First-principles data

Q: What does TM give for Hf2Ni (101) in I4/mcm (10.0 Å thick layer)?
A: The electronic density of states near the Fermi level (within about 0.2 eV) is 1.061 states/eV per atom.

Q: What does GGA-PBEsol give for the (010) surface of CaGa4 in C2/m (12.1 Å film)?
A: The electronic density of states near the Fermi level (within about 0.2 eV) is 0.374 states/eV per atom.

Task: estimate the r2SCAN meta-GGA result for PdNi7 in R-3m.
Answer: electronic density of states near the Fermi level (within about 0.2 eV) 1.241 states/eV per atom, spin polarization P close to the Fermi level -75.94 % and max. atomic spin moment ms 0.837 Bohr magnetons

Task: estimate the HSE06 hybrid DFT result for Zr3Ru2NiGa3 in P-62m.
Answer: electronic density of states near the Fermi level (within about 0.2 eV) 0.535 states/eV per atom